First-principles data

compound & symmetry & system & method & remark & result \\
\hline
low-density amorphous form of SiO$_{2}$ & - & reaction Si-O + H2O → Si-OH + H-O of one molecule with one Si-O bond, at a typical Si–O–Si linkage of 136°, breaking bond 1.63 Å, target Si bonded to 4 O, leaving O to 2 Si & transition-state theory on r²SCAN+rVV10 & not checked against measurements; the glass is a bond-switching model; no tunnelling or back reaction & log10(A/s⁻¹) at 900 °C (ZPE term included in A) 13.0 \\
the gas-phase dissociative ionization e⁻ + VCl3(SH) → VCl2(SH)⁺ + Cl + 2 e⁻ & - & - & B2GP-PLYP-D3(BJ)//ωB97X-D3(BJ) & not checked against measurements; the double hybrid and the other functionals disagree; spin-contaminated & thermodynamic threshold (T = 0 K) 12.80 eV \\
amorphous 10:1:1 indium-gallium-zinc oxide & - & Ga atom (neighbours O at 1.80, 1.83 and 1.87 Å; nearest metal Zn at 3.13 Å; 1.9 Å from the defect) with the most spin in its sphere at an O vacancy (charge +1; the missing O was bonded to 3 In and 1 Ga; nearest metals Ga at 1.9 Å, In at 2.3 Å, In at 2.5 Å, In at 2.8 Å and In at 3.5 Å) & HSE06 on r²SCAN geometries & not checked against measurements; a learned potential made the glass; this method's Ga and In couplings were 30 to 70% too small in two measured radicals; the isotropic part lacks core polarization; this form is never the stable one in HSE06 & isotropic average Tr(A)/3 of the ⁶⁹Ga hyperfine tensor 1307 MHz; ⁶⁹Ga principal hyperfine coupling (smallest in magnitude) 1245 MHz; principal ⁶⁹Ga hyperfine coupling constant of intermediate magnitude 1247 MHz; largest-magnitude principal component of the gallium-69 hyperfine interaction 1429 MHz \\
LiNbO3-type lithium tantalate & - & La on the Ta site & DD-RSH-CAM & a further charge may be stable & max. stable charge state q 4 e; lowest stable net charge -2 e \\
gas-phase reaction TiF3 → TiF2 + F & - & - & r²SCAN-D4//PBE0-D3(BJ) & - & enthalpy of bond dissociation at 298 K 624.4 kJ mol⁻¹ \\
LiSnS2 & R-3m & r2SCAN structure & HSE06 + Boltzmann transport with a constant mean free path & not checked against measurements; the lattice has imaginary phonons at 295 K in one or more functionals & transverse Lorentz-force magnetoresistance Δρ/ρ (mean over three axes, B × MFP = 100 T nm) 0.25 %; transverse Lorentz-force magnetoresistance Δρ/ρ (mean over three axes, B × MFP = 1000 T nm) 17 %; orbital LMR at B × MFP = 100 T nm (mean of three axes) 0.20 %; orbital LMR at B × MFP = 1000 T nm (mean of three axes) 13 % \\
w-aluminum nitride & - & N vacancy, charge 0, spin 1/2, about Cs symmetry, nucleus: Al with 4 N at 1.88 to 1.89 Å, 3.05 Å from the atom with the most spin & PBEsol on HSE06 geometries & the isotropic part lacks core polarization & a$_{iso}$(²⁷Al) 22.6 MHz; ²⁷Al anisotropic hyperfine constant b (A∥ = a + 2b) 1.69 MHz \\
gas-phase dissociative ionization e⁻ + HfCl4(OMe2) → HfCl3(OMe2)⁺ + Cl + 2 e⁻ & - & - & PBE0-D3(BJ)//ωB97X-D3(BJ) & not checked against measurements & thermodynamic threshold (T = 0 K) 10.63 eV \\
an isolated pair of neutral He and F atoms & - & lowest electronic state found, the interaction energy over the bare nuclei's repulsion & scalar-relativistic r²SCAN & not checked against measurements & Coulomb screening function at an internuclear distance of 0.25 Å 0.285; Coulomb screening function at an internuclear distance of 0.3 Å 0.222; Coulomb screening function at an internuclear distance of 0.35 Å 0.172; Coulomb screening function at an internuclear distance of 0.4 Å 0.134; Coulomb screening function at an internuclear distance of 0.45 Å 0.106; Coulomb screening function at an internuclear distance of 0.5 Å 0.0845 \\
Os$_{2}$Al$_{3}$ & I4/mmm & anti-site disordering, long-range order parameter 0.00, where 1 is ordered and 0 random, begun with parallel moments & PBEsol & the lattice partly rebuilt itself on relaxing; a cell changed shape, which a film might not allow & g(E$_{F}$), electronic density of states per atom at the Fermi level 0.45 states/(eV atom); per-atom energy increase over the pristine crystal 0.303 eV atom⁻¹ \\
substitutional N at the O site in low-density amorphous InGaZnO$_{4}$ (ρ = 4.75 g/cm³) & - & on O site, pre-defect bond distances to Ga/Zn/In = 1.83/2.00/2.06 Å & DD-PBE0 & a learned potential made the glass; not checked against measurements, and a related check on crystals missed; a single hole may be bound too weakly; one site in one model & effective correlation energy U 1.05 eV \\
wurtzite Al0.75Sc0.25N with Y on 16.7% of the cation sites & - & (0001) film at 0% biaxial strain, one quasi-random Al28Sc12Y8N48 cell & r²SCAN & the same calculation in r2SCAN+rVV10 missed its lab check & optical dielectric constant normal to the c-axis 5.21; ion-clamped dielectric constant parallel to c 5.40 \\
Cl-passivated Si$_{0.5}$Ge$_{0.5}$(001)-(2×1) strained to the Si lattice constant (−2.0%) & - & reaction SiCl2(g) + Cl* → SiCl3* (insertion in a surface bond) at a surface Si atom, 2.36 nm² surface cell & r²SCAN+rVV10 & one random arrangement of the alloy & TS distance between the two Si atoms that become bonded 2.78 angstrom; d(Si–Cl) at the TS (bond formed) 2.52 angstrom; R(Si-Cl) in the transition-state geometry, bond broken 2.20 angstrom; lower bound on the imaginary mode frequency at the first-order saddle point 81 1/cm \\
4H-silicon carbide & - & N at an interstitial site, 4H polytype, charge -1, C1 symmetry, atom: the defect's N, with 1 C and 3 Si as neighbours & r²SCAN & - & ω$_{E}$ (stiffest axis, all other atoms clamped) 1113 1/cm; Einstein wavenumber along the intermediate principal axis (all other atoms fixed) 699 1/cm; Einstein-oscillator wavenumber ν̃_E for one atom vibrating along its axis of smallest force constant in an otherwise rigid lattice 282 1/cm \\
Ca-V co-doped h-BN-like AlN (16.7% Ca, 8.33% V of cation sites), constrained to be planar & - & no applied stress, one SQS realization with cell contents Al$_{36}$Ca$_{8}$V$_{4}$N$_{48}$ & HSE06 on r²SCAN+rVV10 geometries & not checked against measurements & E$_{VBM}$ − E$_{VBM}$(wurtzite), aligned at the anions 0.29 eV; LUMO level relative to the wurtzite phase's LUMO, aligned at the anions -0.47 eV \\
alpha-Al2O3 & R-3c & Si on Al's site next to a vacancy of O, charge +1, atom: Al with 5 O at 1.85 to 1.96 Å, 1.9 Å from the defect & r²SCAN & - & ground-state Bader charge of Al 2.40 e; defect-induced change in the Bader charge on aluminum -0.11 e \\